DFT results

- reaction Ru(CH2CHCHCH2)(PhEt)(g) + 14/5 N2H4(g) → Ru(s) + 4/5 PhEt(g) + 28/5 HCN(g) + 34/5 H2(g), PhEt: ethylbenzene: optB88-vdW//rev-vdW-DF2 (remark: this method missed its lab check, putting depositions too far uphill) electronic energy change of the reaction, ΔE 4.98 eV, Gibbs free energy of reaction at 200 °C and 1 bar partial pressure of each gas -3.21 eV, Gibbs free energy of reaction at 300 °C and 1 bar partial pressure of each gas -4.54 eV, Gibbs free energy of reaction at 400 °C and 1 bar partial pressure of each gas -5.89 eV
- the reaction MoO2(acac)2(g) + CH3CH(CH3)OH(g) → Mo(s) + CH3C(CH3)O(g) + 4 CH3CHO(g) + 2 CO(g), acac: acetylacetonate: RPBE//rev-vdW-DF2 (remark: this method missed its lab check, putting depositions too far uphill) electronic energy change of the reaction, ΔE 4.58 eV, Gibbs free energy of reaction at 200 °C and 1 bar partial pressure of each gas -0.03 eV, Gibbs free energy of reaction at 300 °C and 1 bar partial pressure of each gas -0.89 eV, Gibbs free energy of reaction at 400 °C and 1 bar partial pressure of each gas -1.74 eV
- reaction Ir(acac)(CO)2(g) + 5/2 H2(g) → Ir(s) + 4 CO(g) + 3 CH4(g), acac: acetylacetonate: optB88-vdW//rev-vdW-DF2 (remark: this method missed its lab check, putting depositions too far uphill) electronic energy change of the reaction, ΔE 1.21 eV, Gibbs free energy of reaction at 200 °C and 1 bar partial pressure of each gas -1.44 eV, Gibbs free energy of reaction at 300 °C and 1 bar partial pressure of each gas -2.00 eV, Gibbs free energy of reaction at 400 °C and 1 bar partial pressure of each gas -2.54 eV
- reaction RhCp(CO)2(g) + 17/6 H2(g) → Rh(s) + 2/3 CpH(g) + 2 CO(g) + 5/3 CH4(g): RPBE//rev-vdW-DF2 (remark: this method missed its lab check, putting depositions too far uphill) electronic energy change of the reaction, ΔE -0.82 eV, Gibbs free energy of reaction at 200 °C and 1 bar partial pressure of each gas -1.03 eV, Gibbs free energy of reaction at 300 °C and 1 bar partial pressure of each gas -1.14 eV, Gibbs free energy of reaction at 400 °C and 1 bar partial pressure of each gas -1.24 eV